First-principles data

r²SCAN+rVV10 predicts that Sn3O4 (No. 14) (ε_[001] = +1.5%, uniaxial) has an atomic volume of 16.2 A^3/atom.
LDA gives CrCsTe2 (No. 160) (external pressure of 1.5 GPa) an atomic volume of 28.7 A^3/atom.
PBEsol+DMFT gives VNiO4 (No. 12) (ε_[010] = +3%, uniaxial) a highest long-lived on-site d-electron moment in the paramagnetic (PM) phase of 0.813 μ_B, a max. instantaneous d moment of 1.447 μ_B and a quasiparticle mass enhancement 1/Z of 2.988.
PBEsol gives Lu6Se5 (No. 12) an incompressibility of 84 GPa.
WC gives CaPb2S3 (P-3m1) a calculated smallest valence-to-conduction band gap at the same k-point of 1.085 eV.
HSE06 gives MnNbSe5 (No. 11) (remark: not the ground state) a net magnetic moment μ of 0.56 μ_B/atom.
PBEsol gives Y2MgSiN4 (No. 121) an orientationally averaged effective hole mass (harmonic average) of 1.465 m_0, a GH of 31.35 GPa, a Young's modulus E in the Hill approximation of 86.67 GPa, an elastic stiffness coefficient c11 of 184.2 GPa and an elastic stiffness coefficient c12 of 96.12 GPa.
HSE12s predicts that Al3Zr2 (No. 43) has a calculated Eg of 0.00 eV.
PET-OMat-S (machine-learned potential) gives Sc5HfAg4 (P4/mmm) an elastic stiffness coefficient c44 of 48.98 GPa, a Voigt-Reuss-Hill Poisson ratio ν_VRH of 0.323, a longitudinal wave speed cL in a polycrystal of 4.233 km/s, a transverse sound velocity vt of the polycrystalline aggregate of 2.165 km/s and an elastic Debye temperature θD of 262.4 K.
PBEsol predicts that PbBF5 (No. 31) has an enthalpy of formation of -2.67 eV atom⁻¹.
SCAN predicts that ScYTe (No. 129) (remark: doubtful: it includes the strain energy of another functional's geometry) has an enthalpy of formation of -0.99 eV atom⁻¹.
PBEsol gives RhCo3Al4 (P4/mmm) (+0.75% uniaxial strain along [001]) a calculated Eg of 0.00 eV.
PBEsol gives SnZrIn2F10 (No. 12) an electron effective mass of 0.95 m_0.
LDA gives InAu3Ni (No. 107) (external pressure of 20 GPa) a DOS within ~0.2 eV of EF of 0.470 states/eV per atom.
PET-OMat-S (machine-learned potential) predicts that Li4Sr4As3P (Pm) (at 2 GPa) has an atomic volume of 22.0 A^3/atom.
optB88-vdW predicts that Co5NiCu4 (P3m1) has a net magnetic moment μ of 0.81 μ_B/atom.